Computed values

We ran r²SCAN+U+rVV10 on orthorhombic K₂MnBr₂Cl₂ in Immm and found that its effective mass of electrons along the crystallographic a axis is 0.48 m0, its effective electron mass in the b direction is 1.6 m0 and its electron effective mass along the c axis is 2.0 m0.